First-principles data

MnFe2Ni3 (space group Amm2), (010) surface, 3.4 Å film by r²SCAN → magnetization M 2.14 μB per atom
HgZn$_2$SSe$_2$ (space group Cm), (010) facet, 8.0 Å thick layer by HISS → calculated bandgap 2.71 eV
ZrTi$_4$Mn (space group C2/m) by r²SCAN → a-axis lattice constant 9.631 Å, cell length b 4.483 Å, cell length c 5.538 Å, D$_{calc}$ 5.555 g/cm3, average nearest-neighbor distance 2.561 Å, lattice parameter β (conventional cell) 122.4 degrees
Sc$_2$ZrPd (space group P4/mmm), (110) facet, 4.6 Å thick layer by HSE06 (remark: doubtful: it includes the strain energy of another functional's geometry) → surface formation energy 1.22 J m⁻²